Computed values

Within LAK with a full core hole on r²SCAN geometries, an O atom (neighbours Ga at 1.97 Å (which has 5 O), Zn at 2.11 Å (5 O), In at 2.16 Å (5 O), In at 2.33 Å (4 O); 3.54 Å from the defect) at an O vacancy (charge 0; the missing O was bonded to 2 In, 1 Ga and 1 Zn; nearest metals In at 1.9 Å, Zn at 2.0 Å, Ga at 2.0 Å, In at 2.1 Å and Zn at 3.3 Å) in amorphous form of InGaZnO4 (1 eV broadening, energies calibrated against the measured ZnO peak) (remark: not checked against measurements; a learned potential made the glass) is found to have an absolute height of the 1st of 3 peaks in the oxygen K-edge absorption spectrum of 1.24 Mb, an O K-edge absorption cross section at the 2nd of 3 peaks of 0.47 Mb and an O K-edge XANES peak cross-section (peak 3 of 3) of 0.43 Mb.

gaseous GeH2(OMe) (name: dihydrido(methoxo)germanium) was studied in ωB97X-D3(BJ), where its zero-point energy E_ZP equals 1.537 eV, its lowest harmonic frequency equals 107 cm⁻¹ and its highest harmonic vibrational frequency equals 3124 cm⁻¹.

Within HSE06+rVV10 on r²SCAN+rVV10 geometries, one Cd atom on a perfect, vacancy-free 1T-ZrS2 ML sheet (freestanding) (adsorbed state, 48-atom supercell of the sheet) is found to have a top filled electronic level, measured from the vacuum level on the side where the atom sits of -5.58 eV and an absolute LUMO level on the vacuum scale, atom side of -4.94 eV.

the gas-phase dissociative ionization e⁻ + MgEt(OH) → Mg(OH) + C2H5⁺ + 2 e⁻ was studied in PBE0-D3(BJ)//ωB97X-D3(BJ) (remark: not checked against measurements), where its E_th (thermochemical, 0 K) equals 10.41 eV.